Simulation summary

hydrogen-free a-SiOC containing 9 at.% carbon (Si42C10O64 cell), reaction Si-O + CH3OH → Si-OCH3 + H-O of one molecule with one Si-O bond, representative scissile bond of 1.66 Å, attacked Si center bearing 3 O and 1 C, departing O 2-fold coordinated by Si with a bond angle of 129° by transition-state theory on r²SCAN+rVV10 (remark: not checked against measurements; the glass is a bond-switching model; may be several orders of magnitude too high; no tunnelling or back reaction) -> log10 of the rate constant in s⁻¹ (once the molecule is beside the bond, 25 °C) -27.3, log10 of the rate per bond in s⁻¹ (in equilibrium with the gas at 1 bar, 25 °C) -27.3
pristine (110) facet of Cu, ordered monolayer of the phosphonic acid C8H19O3P (R-PO(OH)2 → RPO3H* + ½ H2, R = octyl), molecules packed at 3.72 per nm², 1 to a cell by optB88-vdW on rev-vdW-DF2 geometries (remark: not checked against measurements; a thicker slab binds a little more weakly) -> reaction energy per molecule (from the uncoated surface and the gas, negative if favourable) -2.89 eV
low-density amorphous InGaZnO4 (5.24 g/cm³), Zn atom (bonded to 4 O; 2.38 Å from the defect) at interstitial H (charge +1; as a hydroxyl; nearest metals Zn at 2.4 Å, Zn at 2.4 Å, Zn at 2.7 Å, In at 2.8 Å and Ga at 2.9 Å) by r2SCAN (remark: not checked against measurements; a learned potential made the glass; includes a lasting rearrangement of the glass; without the cell's charged background, about 0.2 eV higher per unit of positive charge; with the core hole its sign may differ) -> initial-state Zn 1s binding-energy shift (relative to its element's mean in the defect-free film) -0.47 eV, initial-state Zn 1s binding-energy shift (relative to the same atom without the defect) -0.39 eV
formation of [Cu(C5H7O2)2(H2O)] and 3 H2O from [Cu(C5H7O2)(H2O)4]⁺ and C5H7O2⁻ in aqueous solution, ligand, in any protonation state: acetylacetonate by PBE0-D3(BJ)/SMD//B3LYP-D4 with 12 explicit outer waters (remark: the same calculation in ωB97M-V/SMD missed its lab check; the method's mean absolute error on like measurements is 3.3 log units) -> log10 of the binding constant at 25 °C 11.6
cubic yttria (space group Ia-3, No. 206), missing oxygen atom neighboring zirconium on the yttrium site, q = +1, 6-fold coordinated Y site, host Y–O bond lengths 2.25–2.33 Å by r2SCAN -> Bader charge of O (one atom 3.3 Å from the defect's centre) -1.47 e, Bader charge of Y (one atom 3.6 Å from the defect's centre) 2.20 e, Bader charge of O (mean over 2 atoms 3.6 Å from the defect's centre) -1.48 e, Bader charge of O (one atom 3.8 Å from the defect's centre) -1.47 e, Bader charge of Y (one atom 3.9 Å from the defect's centre) 2.20 e, Bader charge of O (one atom 4.5 Å from the defect's centre) -1.47 e
one H2 molecule on free-standing graphene with a divacancy whose 4 rim atoms each carry one H by RPBE-D3(0) on r²SCAN+rVV10 geometries (remark: r2SCAN+rVV10 missed its lab check on the few such cases measured; partly strain, at r2SCAN+rVV10's lattice constant) -> energy relative to the free gas (at the transition state for passing through) 2.31 eV, barrier to pass through the sheet from its physisorption well 2.39 eV
reaction Al(CH3)3* → Al(CH3)2* + CH3* on Al/Ni-terminated NiAl(110) precovered with 1.2 dmap per nm², 1.64 nm² cell, dmap: 1-dimethylamino-2-propoxide by harmonic transition-state theory on RPBE//rev-vdW-DF2 (remark: counts from the reactant's rearranged layer; the top may be too high, as its layer is in a higher form than the reactant's; the search may have missed a lower arrangement of the layer; may be too fast, as any rise to the separated fragments isn't counted) -> log10 of the reaction probability per collision from the gas (300 °C, if the layer doesn't block it) -11.5
surface reaction MoCl4_ads → MoCl3_ads + Cl_ads on Mo(110) with 10.7 × 10¹⁴ cm⁻² of preadsorbed NH, cell cross-section 1.12 nm^2 by harmonic transition-state theory on RPBE//rev-vdW-DF2 (remark: an adsorbed state may be short-lived; may be too fast, as any rise to the separated fragments isn't counted) -> log10 of the forward rate constant in s⁻¹ (200 °C) 12.2, log10 of the forward rate constant in s⁻¹ (300 °C) 12.3, log10 of the forward rate constant in s⁻¹ (400 °C) 12.3
shorted Hf0.5Zr0.5O2-based FeCAP (Pca21 phase, (111) orientation) with Pt(111) electrodes, 6 cation planes thick, ordered alloy, fcc Pt strained to fit the film, abrupt single-domain model, polarization counted from cubic fluorite, with W in place of all the outermost cations and 1 O added for each outermost cation at its top interface, polarized away from the top interface by HSE06 band edges on the r²SCAN+rVV10 line-up (remark: this method missed its lab check; an electrode reconstructed; sensitive to spin; the film became distorted at an interface) -> electron barrier (interface that the polarization points away from) 2.63 eV, electron barrier (interface that the polarization points toward) 2.78 eV, hole barrier (interface that the polarization points away from) 3.10 eV, hole barrier (interface that the polarization points toward) 2.95 eV
diffusion of the pair of substitutional Mn and a vacancy on Si sites along the (110) twin boundary in MnP-type NiSi by PBEsol (remark: not checked against measurements; a path might leave an antisite behind) -> migration barrier (along [001]) 1.13 eV, migration barrier (along [1-10]) 1.13 eV, migration barrier in the easiest direction minus the bulk's -0.20 eV, migration barrier in the easiest direction minus the bulk's, plus the segregation energy -1.72 eV
zinc blende GaN with Ca on 16.7% of the cation sites and Nb on 8.33% of the cation sites, stress-free, one quasi-random Ga36Ca8Nb4N48 cell by r²SCAN+rVV10 (remark: not checked against measurements) -> lattice constant a 4.640 Å
(101) surface of α-cristobalite SiO2 with 4.9 Q³ silanols/nm², band of the O-H stretch of hydrogen-bonded OH bonded to Si (one mode per cell) at the reacting site after the step O-SiMe3* + InMe3 → O-InMe2* + SiMe4 (earlier: SiMe3(NMe2) binds at O-H and loses NMe2 as HNMe2), supercell cross-section 1.6 nm² by rev-vdW-DF2 (remark: such values missed their lab check in r2SCAN+rVV10; the product may have lower forms) -> harmonic wavenumber 3274 cm-1
tungsten disilicide, [1-11] step on the (110) surface, C11b, (4 3 -1) vicinal surface with 13.7 Å wide terraces, unreconstructed monolayer-high step, PBEsol third-lowest-energy edge termination with chemical potentials halfway between their limits, lowest-coordination edge atom W, 5-fold, step 1 Si atom short of stoichiometry per period, mean of all 8-fold coordinated W atoms (neighbours within 3.13 Å) by PBEsol -> outward displacement from the bulk site (normal to the vicinal surface) -0.10 Å, mean change in its bond lengths from the bulk -0.7 %, centre of its occupied d states (relative to the Fermi level) -2.36 eV
wurtzite AlN (space group P63mc), B on Al's site next to Li on Al's site, charge -1, spin 1/2, about C1 symmetry, nucleus: Al with 4 N at 1.88 to 1.93 Å, 4.31 Å from the atom with the most spin by DD-PBE0 on HSE06 geometries -> quadrupole coupling eQVzz/h of ²⁷Al 2.89 MHz, net spin on the atom (in its Voronoi cell) 0.010 electrons
surface-fluorinated bixbyite In2O3(111) (3.4 F_br/nm²), Cl atom (bonded to In of the surface) of reacted HCl (split into Cl (on In) and H (on O)), surface coverage 0.56 nm⁻² by PBEsol ΔSCF on r²SCAN+rVV10 geometries (remark: not checked against measurements; other products may be lower) -> core-level Cl 2p3/2 binding-energy shift (relative to Cl bonded to H in gaseous HCl) -3.45 eV
a regular Si-N bond near the interface of nitrided SiO2 on the polar faces of 4H-SiC, 0.3 Å into the amorphous SiO2 from interface 1, the Si face, (0001), of 4H-SiC against nitrided SiO2, total charge 0, reaction: among the atoms of Si-N + HCl, a step that breaks Si-C and Cl-H and forms Si-Cl, Si-C and N-H by r²SCAN+rVV10 (remark: one path at one site in one model; a more direct path may be much lower; more than one step, with one saddle converged; not checked against measurements) -> reverse barrier 1.92 eV
Ta(NtBu)(NEt2)3 adsorbed on a free monolayer of h-BN, intact molecule, surface coverage 0.74 nm^-2 by r²SCAN+rVV10 in VASP (remark: not checked against measurements) -> adsorption energy (negative if bound) -0.98 eV
hydroxylated h-La2O3(0001) with 10.0 OH nm⁻², C atom (in C8H20N2OTa; bonded to 2 H, N and C; one of 2 alike) of the adsorbed product of the step O-Ta(NtBu)(NEt2)2* + H2O → O-Ta(NtBu)(NEt2)(OH)* + HNEt2 (earlier: Ta(NtBu)(NEt2)3 binds at O-H and loses NEt2 as HNEt2), surface coverage 0.83 nm⁻² by r²SCAN on r²SCAN+rVV10 geometries (remark: one of several forms of this termination; the surface is metastable, as it has a lower form; the product may have lower forms; a little less sure, as it converged slowly) -> Bader charge of C (with the core hole, counting its charge) -0.72 e, adsorbate's gain of Bader electrons with the core hole (which overstates the charge transfer) 0.14
ScF3(100) at its fivefold site, reaction Sc(N2H4)* + 3 F* → Sc vacancy + ScF3(N2H4)(g) at a top Sc atom (originally bonded to 5 F), 1.62 nm² cell by rev-vdW-DF2//r²SCAN+rVV10 (remark: not checked against measurements; includes a rearrangement of the surface; the vacancy's form may be peculiar to r2SCAN+rVV10) -> desorption energy of the etch product 5.46 eV
Si(110), with one H on each top Si atom, etch step (*Si)(*SiH)2SiH + H2O2(g) → (*Si)(*SiH)2Si(OH) + H2O(g) (H2O2 replacing H), 1.25 nm² cell by r²SCAN+rVV10 -> zero-point correction to the adsorption energy before reaction 0.03 eV, zero-point correction to the reaction energy (from the separated reactants to the separated products) 0.02 eV
sinoite (disilicon dinitride oxide), nickel on the silicon site, charge +1, spin 5/2, about C1 symmetry, nucleus: Ni with 1 O at 1.75 Å and 3 N at 1.85 to 1.89 Å, part of the defect and with the most spin by PBEsol on HSE06 geometries (remark: transition-metal guests' couplings missed their lab check; much of the isotropic part may be the PAW potential's error; the orbital term is left out, and may be large) -> isotropic ⁶¹Ni hyperfine coupling a 32.7 MHz
near-interfacial V_O defect containing 2 added F atoms, a-ZrO2 on a-SiO2, distance from interface 1 into the amorphous ZrO2: 1.2 Å by HISS (remark: one site in one model; the defect moves or rebonds away from this site; a lower structure may be missing; not checked against measurements) -> binding energy (positive if bound) relative to 2 free F atoms (Fermi level at the VBM of amorphous ZrO2) 2.13 eV, binding energy (positive if bound) relative to 2 free F atoms (Fermi level at mid-gap of amorphous ZrO2) 7.98 eV
unsupported (111) thin film of fluorite-structured CeO2 (Fm-3m) with 5 cation layers, surface loading of 5 HF for every 51 Å² of each face by r²SCAN+rVV10 (remark: not checked against measurements) -> effective coordination number in cation layer 1 (counted from the surface, mean of both faces) 7.7, effective coordination number in cation layer 2 (counted from the surface, mean of both faces) 8.0, effective coordination number in cation layer 3 (counted from the surface, mean of both faces) 8.0
thermal ALD of Ni on an Ni(111) substrate with sequential Ni(EtCp)2 and (CH3)3CNH2 exposures, Ni(EtCp)2 first, doses: 10 Pa for 2 s then 100 Pa for 10 s, with 5 s purges by a mean-field microkinetic model on RPBE//rev-vdW-DF2 (worse than guessing on published processes) (remark: this model missed its lab check; the model has no sink for the precursor's carbon, so any that stays limits growth; no growth of Ni; that may be false, as this functional puts deposition too far uphill) -> net Ni growth per cycle (100 °C) 0.00 atoms/nm², net Ni growth per cycle (200 °C) 0.00 atoms/nm², net Ni growth per cycle (300 °C) 0.00 atoms/nm², net Ni growth per cycle (400 °C) 0.00 atoms/nm²
HfF4(100) surface, ligand transfer F* + CCl4 → Cl* + CFCl3, which hands Cl to a top Hf atom (originally bonded to 6 F), 1.52 nm^2 surface supercell by r²SCAN+rVV10 -> length of the new Cl-Hf bond in the product 2.30 Å
polar o-HfO2 co-doped on the cation sublattice with Ca (6.25%) and W (6.25%), σ = 0, single SQS configuration, Hf28Ca2W2O64 by r2SCAN (remark: not checked against measurements) -> lattice constant a 5.253 Å, lattice constant b 5.041 Å, lattice constant c 5.072 Å
SiHCl3* → SiCl3* + H* step on a CoSi(100) slab with Co/Si termination and 2.6 acac per nm² already adsorbed, 1.56 nm² cell, acac: acetylacetonate by harmonic transition-state theory on rev-vdW-DF2 (remark: this method missed its lab check on clean surfaces' barriers; a lower path may have been missed; DFT didn't follow the whole path; may be too fast, as any rise to the separated fragments isn't counted) -> log10 of the forward rate constant in s⁻¹ (200 °C) 1.6, log10 of the forward rate constant in s⁻¹ (300 °C) 3.3, log10 of the forward rate constant in s⁻¹ (400 °C) 4.5, log10 of the reaction probability per collision from the gas (300 °C, if the layer doesn't block it) -8.5
GaAl7N8 (space group Cm, No. 8), bismuth on the aluminum site, atomically ordered alloy, substitution at the 4b Wyckoff site, 4 neighbouring N atoms, average site–N distance 1.89 Å by DD-RSH-CAM -> distance from the Bi atom to its nearest neighbour, N (charge -1) 2.23 Å, displacement of the Bi atom from the lattice site (charge -1) 0.29 Å, distance from the Bi atom to its nearest neighbour, N (charge -2) 2.26 Å, displacement of the Bi atom from the lattice site (charge -2) 0.40 Å
amorphous InZnO_x (In/Zn = 1/2), O atom (bonded to 1 In and 3 Zn at 2.03 to 2.17 Å), defect-free, melt-quenched sample 5 by r²SCAN with semicore states (remark: such values missed their lab check; a learned potential made the glass; the sign means little, as η is near 1) -> quadrupole coupling C_Q of ¹⁷O 3.22 MHz
the reaction SiHSiH* → 2 SiH* on Rh(100) by harmonic transition-state theory on RPBE//rev-vdW-DF2 (remark: an adsorbate has partly split) -> log10 of the forward rate constant in s⁻¹ (200 °C) 0.7, log10 of the forward rate constant in s⁻¹ (300 °C) 2.9, log10 of the forward rate constant in s⁻¹ (400 °C) 4.4
monoclinic hafnia (space group P2_1/c, No. 14), titanium on the hafnium site neighboring silicon on the hafnium site, lowest-energy structure taken separately for each charge by DD-r²SCAN (remark: the supercell may bias an open shell's anisotropy; not checked against measurements) -> slope of the formation energy with tensile biaxial strain in the (001) plane (charge -1, Fermi level at the valence band top) 165 meV/%, slope of the formation energy with tensile strain under uniaxial stress along [100] (charge -1, Fermi level at the valence band top) -2 meV/%
pristine Ru(0001) slab, band of the skeletal bend at C bonded to Ni, O and Ru (mixed with the skeletal bend at Ni bonded to three C and three Ru; skeletal bend at Ru bonded to C, Ni and 9 Ru; the higher in wavenumber of 2 such; 2 modes per cell) at the reacting site after the step Ni(CO)4 → Ni(CO)3* + CO*, supercell cross-section 1.0 nm² by rev-vdW-DF2 (remark: not checked against measurements; the product may have lower forms) -> infrared intensity (per cell, field normal to the surface) 0.1 km/mol